According to r2SCAN, Ba₃Ta₄O₁₂ (space group Im3̄m) has an ε_1 at 633 nm of 0.51 and an ε_2 at 633 nm of 0.22.
According to r2SCAN, TaW (space group P4/nmm) has an ε_1 at 633 nm of -0.21.
According to r2SCAN, PuGa (space group Immm) has an ε_1 at 633 nm of -1.8.
At the r2SCAN level, Nb₆InSb (space group Pm3̄) shows an ε_1 at 633 nm of 0.77.
According to r2SCAN, Co5Si3 (space group P63/mcm) has an ε_1 at 633 nm of 4.6.
According to r2SCAN, PrCuPb (space group P6₃/mmc) has an ε_1 at 633 nm of 0.73.